Simulation summary

formula, symmetry, functional, remark, mixing energy relative to CaCdF₄ and CaMgF₄ in the Pmmn structure [meV/atom]
Ca₂MgCdF₈, Pmm2, PBEsol, doubtful: it includes the strain energy of another functional's geometry, 5.392